compound; theory; remark; result
Co₀.₈₂P₀.₁₈ metallic glass; r2SCAN meta-GGA; a learned potential made the glass; "cv (harmonic, 500 K) 0.446 J/(g K); cv (harmonic, 600 K) 0.451 J/(g K)"
amorphous hafnium oxynitride (N/(N+O) = 0.5); r²SCAN+rVV10; a learned potential made the glass; "cv (harmonic, 500 K) 0.285 J/(g K); cv (harmonic, 600 K) 0.295 J/(g K)"
Co₀.₇₉Y₀.₂₁ metallic glass; r2SCAN meta-GGA; a learned potential made the glass; "cv (harmonic, 100 K) 0.239 J/(g K); cv (harmonic, 150 K) 0.304 J/(g K); cv (harmonic, 200 K) 0.334 J/(g K); cv (harmonic, 250 K) 0.350 J/(g K); cv (harmonic, 300 K) 0.359 J/(g K); cv (harmonic, 400 K) 0.369 J/(g K)"
a-Te₀.₆₃Ge₀.₂₄Sb₀.₁₃; r²SCAN+rVV10; a learned potential made the glass; "cv (harmonic, 500 K) 0.217 J/(g K); cv (harmonic, 600 K) 0.218 J/(g K)"
amorphous Hf47Ti29Lu24 oxide; r²SCAN+rVV10; a learned potential made the glass; "cv (harmonic, 500 K) 0.379 J/(g K); cv (harmonic, 600 K) 0.391 J/(g K)"
amorphous Al46La38Hf16 oxide; r²SCAN+rVV10; a learned potential made the glass; "cv (harmonic, 500 K) 0.477 J/(g K); cv (harmonic, 600 K) 0.495 J/(g K)"
a-S₀.₆₂Ga₀.₂Ge₀.₁₈; r²SCAN+rVV10; a learned potential made the glass; "cv (harmonic, 100 K) 0.271 J/(g K); cv (harmonic, 150 K) 0.361 J/(g K); cv (harmonic, 200 K) 0.417 J/(g K); cv (harmonic, 250 K) 0.451 J/(g K); cv (harmonic, 300 K) 0.473 J/(g K); cv (harmonic, 400 K) 0.497 J/(g K)"
a-ZnInSnOx (Zn:In:Sn = 46:35:19); r²SCAN+rVV10; a learned potential made the glass; "cv (harmonic, 100 K) 0.186 J/(g K); cv (harmonic, 150 K) 0.269 J/(g K); cv (harmonic, 200 K) 0.331 J/(g K); cv (harmonic, 250 K) 0.376 J/(g K); cv (harmonic, 300 K) 0.408 J/(g K); cv (harmonic, 400 K) 0.447 J/(g K)"
amorphous As17Te64Se19; r²SCAN+rVV10; a learned potential made the glass; "cv (harmonic, 500 K) 0.226 J/(g K); cv (harmonic, 600 K) 0.226 J/(g K)"
a-Ti₀.₆₂Ta₀.₂₃Sc₀.₁Zr₀.₀₅O₂.₀₆; r²SCAN+rVV10; a learned potential made the glass; "cv (harmonic, 100 K) 0.185 J/(g K); cv (harmonic, 150 K) 0.293 J/(g K); cv (harmonic, 200 K) 0.380 J/(g K); cv (harmonic, 250 K) 0.445 J/(g K); cv (harmonic, 300 K) 0.494 J/(g K); cv (harmonic, 400 K) 0.557 J/(g K)"
a-Hf₀.₃₈Zr₀.₂₉La₀.₂₁Al₀.₁₂O₁.₈₄; r²SCAN+rVV10; a learned potential made the glass; "cv (harmonic, 100 K) 0.146 J/(g K); cv (harmonic, 150 K) 0.218 J/(g K); cv (harmonic, 200 K) 0.275 J/(g K); cv (harmonic, 250 K) 0.316 J/(g K); cv (harmonic, 300 K) 0.346 J/(g K); cv (harmonic, 400 K) 0.384 J/(g K)"
a-Ti₀.₆₂Pb₀.₃₈O₁.₆₂; r²SCAN+rVV10; a learned potential made the glass; "cv (harmonic, 500 K) 0.438 J/(g K); cv (harmonic, 600 K) 0.452 J/(g K)"